First-principles data

Compound & Symmetry & System & Method & Remark & Result \\
\hline
reaction Ir(C2H4)2(acac)* → Ir(C2H4)2* + acac* on Ir(111) precovered with 5.6 CO per nm² & - & 1.61 nm² cell, acac: acetylacetonate & rev-vdW-DF2 & this method missed its lab check on clean surfaces' barriers; DFT didn't follow the whole path; it binds differently on the clean surface & transition-state energy relative to that on the clean surface, both referenced to the gas phase 1.11 eV \\
wet-chemical Si-Ge bond oxidation in SiGe (SiH2(OH)-GeH3 cluster) by aqueous H2O2 containing HF & - & 3 additional explicit water molecules, 1 M preassociated etchant, stepwise oxidation & ωB97M-V/C-PCM//B3LYP-D4 & this method missed its lab check; the change with temperature is unreliable; ωB97M-V's barriers for Ge and SiGe are far above those from measured etch rates & per-bond log10 TST rate (rate in s⁻¹) for 1 M preassociated etchant at T = 80 °C -2.0 \\
Ti2N & P4_2/mnm, tetragonal & P interstitial migration, P on the N site with that atom kicked out in the ground state, at the highest saddle point for 3D diffusion, where P has 6 Ti and 1 N neighbors and host N is off-lattice & r2SCAN & rough, from a coarse k-mesh & trace of the relaxation volume tensor 19.6 Å3 \\
amorphous HfO2 bearing 6.7 fluorine atoms per square nanometer & - & surface Hf atom (bonded to 3 O, 4 F and H; 2.7 Å below the adsorbate-free surface's top heavy atom) beside intact adsorbed Si2H6, 0.84 nm⁻² coverage & r²SCAN+rVV10 & one small patch, and a learned potential made the glass; the surface is metastable, as it has a lower form & shortest Hf–O bond length 1.97 Å; max. Hf-O bond distance 2.03 Å; shortest Hf–F bond length 2.18 Å; max. Hf-F bond distance 2.52 Å; r(Hf-H) 2.27 Å \\
ordered Hf0.5Zr0.5O2 & Pc, monoclinic & Mg–Sr complex (Mg_Hf–Sr_Hf), polar orthorhombic phase, Hf and Zr in alternate (001) planes, charge -1, spin 1/2, about C1 symmetry, nucleus: O with 2 Zr at 2.11 to 2.22 Å, 1 Hf at 2.18 Å, 1 Mg at 2.24 Å and 1 O at 2.40 Å, 3.14 Å from the atom with the most spin & HSE06 & this charge is never the stable one & isotropic hyperfine parameter a for ¹⁷O -17.1 MHz; uniaxial hyperfine constant b of the oxygen-17 nucleus (A∥ = a + 2b) -11.4 MHz; integrated spin magnetization in the atom's Voronoi volume 0.065 electrons; net s-electron spin within the atom's projector augmented-wave sphere 0.003 electrons; local p-channel spin population (PAW-sphere projection) 0.058 electrons \\
tetragonal SrTiO3 & I4/mcm & Pd on Ti's site, charge -1, spin 1/2, about C1 symmetry, nucleus: Sr with 12 O at 2.56 to 2.90 Å, 3.39 Å from the atom with the most spin & DD-PBE0 on HSE06 geometries & some of the distortion may be the host's own; the isotropic part lacks core polarization & isotropic hyperfine interaction constant A_iso for ⁸⁷Sr 0.51 MHz; ⁸⁷Sr anisotropic hyperfine coupling b (A∥ = a + 2b) -0.04 MHz \\
H(ads) on Al3Ta(110) (Al termination, C2H5 precoverage 4.3 nm⁻²) & - & 1.4 nm² surface supercell & optB88-vdW//rev-vdW-DF2 & the same calculation in rev-vdW-DF2 missed its lab check on clean surfaces & ΔE_form, H2(g) reference -0.36 eV; adsorption energy relative to that on the clean surface (positive = destabilized) -0.41 eV \\
Ge(110), with one H on each top Ge atom & - & etch step (*Ge)(*GeH)2GeF + HCl(g) → (*GeH)2GeClF + *GeH (HCl breaking the Ge-Ge back bond), 1.36 nm² cell & r²SCAN+rVV10 & - & newly formed Ge–Cl bond distance in the product state 2.18 Å; newly formed Ge–H bond distance in the product state 1.54 Å \\
Si–N bond cleavage by aqueous HF2⁻ in the silicon nitride cluster model Si(OH)3-NHSiH3 & - & microsolvated with 1 extra H2O, 1 mol·L⁻¹ etchant, associative (via adduct) & DLPNO-CCSD(T)/CBS//B3LYP-D4 plus ωB97M-V/SMD solvation & this method missed its lab check; with so few waters the separated reactants lie too high, so the etchant seems too reactive & Gibbs free energy change from the separated reactants to the product complex at 25 °C -24.6 kJ/mol \\
O-vacancy defect near the HfO2(100) (orthorhombic)/SiO2 (amorphous) interface & - & 1.9 Å into the amorphous SiO2 from interface 1, total charge 0, reaction: Si-Si + H2O → Si-OH + H-Si & RPBE + transition-state theory with a kT/h prefactor & one path at one site in one model; the bonds that change differ from those named; not checked against measurements & decadic logarithm of the forward rate constant in 1/s, corrected for zero-point energy, at 125 °C -14.2; decadic logarithm of the forward rate constant in 1/s, corrected for zero-point energy, at 400 °C -2.9; log10 k_r (s⁻¹, ZPE-corrected, T = 125 °C) -3.3; log10 k_r (s⁻¹, ZPE-corrected, T = 400 °C) 3.5 \\
wurtzite GaN & - & Fe–F complex (Fe_Ga–F_i), charge state -1, total spin 5/2, point group approx. Cs & DD-PBE0 on HSE06 geometries & - & spin population summed over all F atoms 0.07 electrons; spin population summed over all Fe atoms 4.10 electrons; spin population summed over all Ga atoms 0.10 electrons; spin population summed over all N atoms 0.74 electrons \\
silyl-transfer reaction YCl3 + SiHCl3 → Y(SiCl3)Cl2 + HCl in the gas phase & - & - & PW6B95-D3(BJ)//ωB97X-D3(BJ) & not checked against measurements; a species has a lower isomer; an atom bridges the metal and another atom in the product & ΔH_rxn at 298 K 141.5 kJ/mol \\
an SnS-type monolayer of PbSnSe2 (Sn and Se above, Pb and Se below) & - & relaxed from a polar start & r²SCAN+rVV10 & not checked against measurements & minus the ionization energy referenced to the upper vacuum level, with the VBM 0.83 of the way from Γ toward X -4.758 eV; energy of the conduction band bottom at 0.84 of the Γ-to-Y line with the top-side vacuum level set to zero -3.398 eV \\
diamond cubic Si & Fd-3m, cubic & Pt–Zn complex (Pt_Si–Zn_Si), charge -1, spin 1/2, about Cs symmetry, nucleus: Pt with 3 Si at 2.32 to 2.34 Å and 1 Zn at 2.54 Å, part of the defect and with the most spin & HSE06 & transition-metal guests' couplings missed their lab check; sensitive to the k-mesh; rough, as it's sensitive to the k-mesh; the orbital term is left out, and may be large & axial component (A_∥ − A_iso)/2 of the ¹⁹⁵Pt hyperfine tensor 260 MHz \\
MgO & Fm-3m & B on Mg's site next to Ti on Mg's site, charge +1, spin 1, about C1 symmetry, nucleus: Mg with 5 O at 2.01 to 2.10 Å, 3.05 Å from the atom with the most spin & HSE06 & - & magnesium-25 quadrupole coupling constant eQV_zz/h 7.93 MHz; asymmetry parameter of the electric-field-gradient (EFG) tensor 0.19; integrated spin magnetization in the atom's Voronoi volume 0.025 electrons; net s-electron spin within the atom's projector augmented-wave sphere 0.001 electrons; local p-channel spin population (PAW-sphere projection) 0.002 electrons; integrated d spin density inside the atomic PAW sphere 0.002 electrons \\
amorphous indium-zinc oxide (5:1 In:Zn) & - & In atom (bonded to 4 O; 3.63 Å from the defect) at an O vacancy (charge 0; the missing O was bonded to 3 In; nearest metals In at 1.8 Å, In at 1.9 Å, In at 2.2 Å, Zn at 3.4 Å and Zn at 3.5 Å) & r2SCAN & such values missed their lab check, which had only other elements; a learned potential made the glass; it may ionize in a larger cell; includes a lasting rearrangement of the glass & QCC C_Q for In-115 270 MHz; EFG tensor asymmetry 0.70 \\
α-Al2O3 & R-3c, rhombohedral & Mg–Zn complex (Mg_Al–Zn_Al), charge 0, spin 1, about C1 symmetry, nucleus: O with 3 Al at 1.86 to 1.95 Å and 1 Zn at 2.07 Å, 2.55 Å from the atom with the most spin & r²SCAN on HSE06 geometries & in a test radical the isotropic part was over 25% off the all-electron value & isotropic hyperfine parameter a for ¹⁷O -16.0 MHz; uniaxial hyperfine constant b of the oxygen-17 nucleus (A∥ = a + 2b) -12.1 MHz \\
the reaction Al(iPr-amd)I* → AlI* + iPr-amd* on Al/Cu-terminated η2-CuAl(001) (axes b < c < a) & - & iPr-amd: N,N'-diisopropylacetamidinate & RPBE//rev-vdW-DF2 & - & energy barrier for the surface reaction from the adsorbed initial state 0.85 eV \\
amorphous indium-zinc oxide (1:5 In:Zn) & - & O atom (bonded to 4 Zn at 1.92 to 2.01 Å), defect-free, melt-quenched sample 5 & r²SCAN with semicore states & such values missed their lab check; a learned potential made the glass & ¹⁷O quadrupole coupling C_Q (eQV_zz/h) 1.94 MHz \\
amorphous indium-zinc oxide (1:1 In:Zn) & - & 36 In atoms, defect-free, melt-quenched sample 7 & LAK on r²SCAN geometries & such values missed their lab check, which had only other elements; a learned potential made the glass & mean absolute ¹¹⁵In NQCC (C_Q) over all In nuclei 199 MHz; mean abs(C_Q) of ¹¹⁵In (21 sites, In–O CN = 5) 201 MHz; mean abs(C_Q) of ¹¹⁵In (13 sites, In–O CN = 6) 195 MHz \\
bare Al(111) & - & surface Al atom (bonded to 8 Al, and to N of the adsorbate; 0.1 Å above the adsorbate-free surface's top heavy atom; one of 2 alike) beside intact adsorbed N2O, coverage 0.91 per nm² & r²SCAN on r²SCAN+rVV10 geometries & at best metastable, as a reacted form is lower & Al Bader charge (ground state) 0.59 e; Bader charge of Al with the core hole (hole charge included) -0.64 e \\
amorphous SiO2 with 4.1 OH/nm² & - & band of the antisymmetric Si-C stretch of CH3 bonded to Si (mixed with the skeletal bend at Si bonded to two C, Cl and O; one mode per cell) at the reacting site after the step O-H* + SiMe3Cl → O-SiMe2Cl* + CH4, 1.5 nm² supercell & r²SCAN+rVV10 & such values missed their lab check in r2SCAN+rVV10; one small patch, and a learned potential made the glass; the product may have lower forms & ω_harm 815 cm^-1; harmonic vibrational frequency upon H-to-D isotopic substitution 733 cm^-1 \\
Mn at the Rh(111)/bcc Ta(110) coincidence interface & - & lowest-energy site, 1 solute per 0.75 nm², 6:5 coincidence of surface cells, 19.5° rotation, Ta strained -0.4% and -2.4% & r2SCAN & an idealized interface, with no sites tried inside the Ta & distance from the Mn solute to the nearest Rh atom 2.63 Å; q_Bader of the Mn solute 0.89 e; on-site moment of the Mn solute by Hirshfeld population analysis 3.70 μB; Voronoi volume V_V of solute Mn 13.8 Å3 \\
HfF4* → HfF3* + F* on Si-terminated HfSi(210) (b < c < a) & - & - & RPBE//rev-vdW-DF2 & this method puts whole depositions too far uphill & reaction energy relative to isolated adsorbed species, without coadsorbate interactions 0.16 eV \\
amorphous gallium-zinc oxide (2:1 Ga:Zn) & - & Ga atom (bonded to 5 O; 2.46 Å from the defect) at interstitial H (charge +1; as a hydroxyl; nearest metals Ga at 2.3 Å, Ga at 2.5 Å, Ga at 2.5 Å, Ga at 2.7 Å and Zn at 2.8 Å) & HSE06 on r²SCAN geometries & such values missed their lab check; a learned potential made the glass; includes a lasting rearrangement of the glass & C_Q (e²qQ/h) of ⁷¹Ga 14.4 MHz \\
monoclinic Ga2O3 & - & Li–Si complex (Li_Ga–Si_Ga), charge +1, spin 1, on the Ga site with 4 O at a mean 1.84 Å and the Ga site with 4 O at a mean 1.84 Å, about C1 symmetry, nucleus: Ga with 6 O at 1.91 to 2.09 Å, 2.0 Å from the atom with the most spin & PBEsol on HSE06 geometries & the sign means little, as η is near 1 & ⁶⁹Ga quadrupole coupling constant -15.5 MHz \\
rutile SnO2 & - & Y dopant on a Sn site, charge +1, spin 1, about C2v symmetry, nucleus: Sn with 6 O at 2.00 to 2.16 Å, 2.16 Å from the atom with the most spin, mean of 2 alike & DD-PBE0 on HSE06 geometries & the isotropic part lacks core polarization & a_iso(¹¹⁹Sn) 62.2 MHz; axial component b of the tin-119 hyperfine tensor (A∥ = A_iso + 2b) 2.32 MHz \\
Mg at the fcc Rh Σ5 (310)[001] symmetric tilt GB & - & solute concentration at the boundary of 1 atom/0.91 nm² & r2SCAN & not checked against measurements & free surface segregation energy E_seg (bulk Rh substitutional reference, as-cleaved solute site, exothermic negative) -0.68 eV \\
aqueous [Sn(C6H4O2)(OH)3(H2O)]⁻ & - & octahedral, singlet, ligand bound by 2 phenolic O; ligand, in any protonation state: catecholate & B3LYP-D4/C-PCM with no outer waters & - & max. harmonic vib. freq. 3818 cm^-1 \\
gas-phase dissociative electron attachment e⁻ + Ni(Me-amd)2 → Ni(Me-amd)⁻ (rearranged) + Me-amd & - & Me-amd: N,N'-dimethylacetamidinato & ωB97M-V//ωB97X-D3(BJ) & not checked against measurements; spin-contaminated; lacks the spin-orbit correction & thermochemical onset at 0 K 3.16 eV \\
otherwise Cl-covered Ge(001)-2×1 & - & reaction I* + H* → HI(g) (recombinative desorption) at the two atoms of one dimer (Ge-I and Sn-H), 2.56 nm² cell & r²SCAN+rVV10 & not checked against measurements & reaction energy with products at infinite separation 1.84 eV; ΔE_r to the adsorbed product state, prior to desorption 1.03 eV; desorption energy of the gaseous product 0.81 eV \\
ScAl & Pm-3m, cubic & Hf dopant on a Sc site & PBEsol on r²SCAN geometries & not checked against measurements & defect formation energy of dissolved Hf, chemical potentials fixed by bulk Hf and bulk Sc 0.49 eV \\